Within PBEsol, a neutral Al-on-Pd antisite in Ca2Pt3PdAl4 in P-4m2 (40-atom cell, from the pure elements) is found to have an E_form of 1.34 eV.
A neutral F interstitial in Ga3Al3N5As in P3m1 (48-atom cell, from the pure elements) was studied in HSE06 (remark: doubtful: it includes the strain energy of another functional's geometry), where its E_form equals -3.71 eV.
A neutral Mg vacancy (next to 3 Se and 1 Te) in Mg2Cd4Se3Te3 in Cm (36-atom cell, from the pure elements) was studied in HSE06 (remark: doubtful: it includes the strain energy of another functional's geometry), where its E_form equals 5.18 eV.
Within optB88-vdW, a v_Sc^{0} center (site 3 of 3) in Y2Sc5InN8 (yttrium scandium indium nitride) in C2/m, no. 12 (32-atom supercell, referenced to the pure elements) (remark: doubtful: it includes the strain energy of another functional's geometry) is found to have an E_form of 9.27 eV.
A neutral Fe vacancy (site 4 of 4) in NbFe8Al3 in P3m1 (36-atom cell, from the pure elements) was studied in r2SCAN, where its E_form equals 1.37 eV.
Within r2SCAN, a v_Zn^{0} center (site 3 of 4) in MgHgZn4S6 (magnesium mercury zinc sulfide) in P3m1, no. 156 (36-atom supercell, referenced to the pure elements) is found to have an E_form of 4.55 eV.
Within MACE-MPA-0+D3(BJ) (machine-learned potential), an Al_B^{0} center in Ga2Al3BN6 in R3, no. 146 (48-atom supercell, referenced to the pure elements) is found to have an E_form of -1.52 eV.
A neutral H vacancy in NaCaIrH6 in F-43m (72-atom cell, from the pure elements) was studied in PBEsol, where its E_form equals 1.78 eV.
Within PBEsol, a neutral Te vacancy (next to 6 Ge) in Sn2Ge2STe3 in R3m (32-atom cell, from the pure elements) is found to have an E_form of 2.62 eV.
A v_Zn^{0} center (next to 1 Al and 1 Zn) in Sr3Zn3Al intermetallic in P-1, no. 2 (28-atom supercell, referenced to the pure elements) was studied in r²SCAN+D4, where its E_form equals 0.80 eV.
Within r2SCAN, a v_Al^{0} center (site 5 of 8) in Al8PAs3Sb4 in Pm, no. 6 (32-atom supercell, referenced to the pure elements) is found to have an E_form of 2.76 eV.
Within r2SCAN, a neutral Te-on-Se antisite in a sheet of Te2As2Se (60-atom cell, from the pure elements) is found to have an E_form of 0.41 eV.
Within PBEsol, a neutral Ti vacancy (11-fold site) in Ti6ZnTe2 in P-62m (27-atom cell, from the pure elements) is found to have an E_form of 1.54 eV.
Within PBEsol, a v_Cu^{0} center (site 1 of 7) in Cu14ZnSn intermetallic in Amm2, no. 38 (48-atom supercell, referenced to the pure elements) is found to have an E_form of 1.33 eV.
Within rev-vdW-DF2, a v_C^{0} center (site 1 of 2) in C3N in Cmmm, no. 65 (32-atom supercell, C-rich conditions) (remark: doubtful: it includes the strain energy of another functional's geometry) is found to have an E_form of 7.90 eV.
Within PBEsol, a S_i^{0} center in Sc6ZrS8 (scandium zirconium sulfide) in Fm-3m, no. 225 (30-atom supercell, referenced to the pure elements) is found to have an E_form of 2.24 eV.
A neutral Ag-on-Rb antisite in Rb2ScAgF6 in Fm-3m (30-atom cell, from the pure elements) was studied in vdW-DF2 (remark: doubtful: the cell's symmetry or starting geometry may have kept it from a lower structure), where its E_form equals 4.49 eV.
A v_Mg^{0} center (next to 7 Ag and 7 Mg) in Mg4Ag3 intermetallic in R-3, no. 148 (28-atom supercell, Ag-rich conditions) was studied in PET-MAD-S 1.6 (machine-learned potential), where its E_form equals -0.16 eV.
Within optB88-vdW, a neutral Po-on-Br antisite in ScPoBr in Pmmn (24-atom cell, from the pure elements) (remark: doubtful: it includes the strain energy of another functional's geometry) is found to have an E_form of 2.68 eV.
A neutral Ba vacancy (6-fold site) in Ba2SrCr2O8 in R3m (26-atom cell, from the pure elements) was studied in r2SCAN (remark: doubtful), where its E_form equals 5.95 eV.
A v_N^{0} center in calcium nitride chloride in P63/mmc, no. 194 (32-atom supercell, referenced to the pure elements) was studied in PBEsol, where its E_form equals 3.90 eV.
A C_i^{0} center in BaPd2Bi3 intermetallic in R-3m, no. 166 (24-atom supercell, referenced to the pure elements) was studied in PBEsol, where its E_form equals 4.80 eV.
Within HSE06, a P_i^{0} center in YNi2GeP in I4mm, no. 107 (25-atom supercell, referenced to the pure elements) (remark: doubtful: it includes the strain energy of another functional's geometry) is found to have an E_form of 3.24 eV.
A Va_V^{0} center (site 2 of 2) in Ta3NbV2C6 (tantalum niobium vanadium carbide) in P4mm, no. 99 (48-atom supercell, referenced to the pure elements) was studied in r2SCAN, where its E_form equals 4.06 eV.